First-principles data

intermetallic IrPt in Pm-3m, #221 by HSE06 (remark: doubtful: it includes the strain energy of another functional's geometry) → energy relative to the I41/amd phase 329.1 meV atom⁻¹
α-quartz SiO2 by SCAN+rVV10 → energy relative to the I41/amd phase -59.68 meV atom⁻¹
CuCr2S4 (copper chromium sulfide) in P2/m, #10 by LDA (remark: doubtful: it includes the strain energy of another functional's geometry) → energy relative to the I41/amd phase 105.8 meV atom⁻¹
ordered Hf0.5Zr0.5O2 in Cmmm, #65 by r2SCAN → energy relative to the I41/amd phase -19.38 meV atom⁻¹
AuAg in R-3m by RPA@r2SCAN → energy relative to the I41/amd phase 18.64 meV atom⁻¹
intermetallic CeSn in P6_3/mmc, #194 by WC (remark: doubtful: it includes the strain energy of another functional's geometry) → energy relative to the I41/amd phase 315.7 meV atom⁻¹
LiFeSe2 in P63mc by r2SCAN (remark: doubtful: it includes the strain energy of another functional's geometry) → energy relative to the I41/amd phase 7.27 meV atom⁻¹